(0001) face of hexagonal-phase La2O3 after hydroxylation, with OH at an areal density of 10.0 nm⁻², O atom (in C6H17N2OZr; bonded to H and Zr, and to La of the surface; accepting an H bond from O) of the adsorbed product of the step O-Zr(NEtMe)3* + H2O → O-Zr(NEtMe)2(OH)* + HNEtMe (earlier: Zr(NEtMe)4 binds at O-H and loses NEtMe as HNEtMe), adsorption density 0.83 nm⁻²; HSE06 ΔSCF on r2SCAN+rVV10 geometries (remark: its lab check passed, but had no case like this; one of several forms of this termination; the surface is metastable, as it has a lower form; the substrate's O line converged slowly; the product may have lower forms; a little less sure, as it converged slowly); XPS chemical shift of O 1s from the substrate component 3.03 eV
a-GaZnO (Ga:Zn = 1:5), O atom (of a hydroxyl; neighbours Zn at 1.92 Å (which has 4 O), Zn at 2.08 Å (5 O), Zn at 2.09 Å (4 O); H at 1.003 Å; 1.0 Å from the defect) at interstitial H (charge +1; as a hydroxyl; nearest metals Zn at 2.5 Å, Zn at 2.6 Å, Zn at 2.6 Å, Zn at 2.7 Å and Zn at 2.7 Å); LAK ΔSCF on r2SCAN geometries (remark: a learned potential made the glass; includes a lasting rearrangement of the glass; without the cell's charged background, about 0.2 eV higher per unit of positive charge); O 1s XPS binding energy shift vs. the mean over O atoms in the defect-free film 1.53 eV
a-InGaZnO (In:Ga:Zn = 4:1:1), O atom (neighbours Ga at 1.93 Å (which has 4 O), Ga at 2.08 Å (4 O), In at 2.13 Å (6 O), In at 2.21 Å (6 O); 2.58 Å from the defect) at interstitial H (charge -1; as H on metal; nearest metals Ga at 1.6 Å, In at 2.8 Å, In at 3.1 Å, In at 3.3 Å and Ga at 3.3 Å); LAK ΔSCF on r2SCAN geometries (remark: not checked against measurements; a learned potential made the glass; usually not the lowest form at this charge; without the cell's charged background, about 0.2 eV higher per unit of positive charge); O 1s XPS binding energy shift vs. the mean over O atoms in the defect-free film -0.11 eV
a-InZnO (In:Zn = 5:1), O atom (neighbours Zn at 1.95 Å (which has 4 O), In at 2.16 Å (5 O), In at 2.17 Å (6 O), In at 2.47 Å (5 O)), defect-free, melt-quenched sample 5; LAK ΔSCF on r2SCAN geometries (remark: not checked against measurements; a learned potential made the glass); O 1s XPS binding energy shift vs. the mean over O atoms in the defect-free film 0.32 eV